Compound; Space group; System; Functional; Computed E_LUMO − E_HOMO [eV]
Ga3AlN3P; R3m; As substituting for N, 1 in 12; r2SCAN+D4; 0.117